First-principles data

amorphous SiO2 with 4.1 OH per nm², band of the antisymmetric Si-O stretch of O bonded to two Si (one mode per cell) at the reacting site after the step O-H* + Si2Cl6 → O-Si(SiCl3)Cl2* + HCl (SiCl3 = trichlorosilyl), 1.5 nm² cell by r2SCAN+rVV10 (remark: such values missed their lab check in r2SCAN+rVV10; one small patch, and a learned potential made the glass; the product may have lower forms) => harmonic wavenumber 1147 cm-1, harmonic wavenumber with D in place of H 1147 cm-1
bare Cu(111), reaction [C5H4N]* + HfCl4 → Cl* + [C5H4N]HfCl3* at a full inhibitor layer of pyridine (bound by pyridine → C5H4N* + ½ H2; 4.7 per nm²), less one molecule per cell,, 1.48 nm² cell, gas at 10 Pa by transition-state theory on r2SCAN+rVV10 (remark: not checked against measurements; from a constrained structure, not a true saddle; with estimated vibrations) => log10 of the prefactor of the reaction from the adsorbed state in s⁻¹ (250 °C) 13.1, log10 of the rate constant of the reaction from the adsorbed state in s⁻¹ (250 °C) 0.9
Pt_5 on clean TaC(100), putative global minimum, unreacted with the surface by RPBE (remark: the same calculation in r2SCAN+rVV10 missed its lab check; a larger cell may hold a lower, longer shape) => binding energy per atom against isolated adatoms (positive if bound) 0.45 eV, energy to detach one atom as an isolated adatom 0.58 eV, energy per atom relative to the bulk metal 0.23 eV, binding energy per atom against free atoms (positive if bound) 4.60 eV, energy to split into adsorbed clusters of 3 and 2 atoms 0.73 eV
Lu-doped polar orthorhombic ZrO$_2$ (Pca2₁) with Lu on 12.5% of cation sites and charge-compensating vacancies on 3.12% of O sites, stress-free, Zr$_{28}$Lu$_4$O$_{62}$ SQS supercell, one configuration by HSE06 (remark: not checked against measurements; the polar phase is strongly distorted) => computed band gap (counting any defect levels) 5.24 eV
hydroxyl-covered hexagonal La$_2$O$_3$(0001) (OH coverage 10.0 nm⁻²), full inhibitor layer of aniline (bound by aniline + OH* → C6H6N* + H2O), in-plane cell area 1.20 nm², areal density of 3.3 molecules/nm² by r2SCAN+rVV10 (remark: this method missed its lab check on layers' densities and losses; sensitive to the site; the full layer is unfavourable at 200 °C and 100 Pa; the slab has a lower form) => mean reaction energy per molecule 0.36 eV, reaction energy of putting back the most weakly held molecule 0.69 eV
Al_3 on bare Ge(100)-p(2×2) with tilted (buckled) dimers, lowest-energy 3D or upright configuration by r2SCAN+rVV10 => shortest Al-Al distance within the cluster 2.64 Å, shortest distance to a surface Ge atom 2.51 Å, net Bader charge on the cluster 2.01 e, net Hirshfeld spin moment on the cluster 0.4 μB, adhesion energy against the free cluster frozen in this shape (positive if bound) 4.91 eV
intermediate in the aqueous cleavage of the Si-H bond of Si(OSiH3)3-H (a cluster model of silicon's native oxide) by water (helped by NH3), 3 further explicit waters, etchant at 1 mol/L, associative path; at this point: adduct by ωB97M-V/SMD//B3LYP-D4 => Si-H Wiberg bond order (bond to the leaving group) 0.79, intrinsic atomic orbital charge on the central Si 1.61 e, intrinsic atomic orbital charge on the leaving H -0.25 e
an isolated pair of neutral Sn and Cs atoms, lowest electronic state found, relative to the separate atoms by scalar-relativistic Hartree-Fock (remark: not checked against measurements) => interaction energy (0.8 Å apart) 793.5 eV, interaction energy (0.9 Å apart) 507.2 eV, interaction energy (1 Å apart) 327.2 eV, interaction energy (1.1 Å apart) 215.8 eV, interaction energy (1.2 Å apart) 146.6 eV, interaction energy (1.3 Å apart) 102.2 eV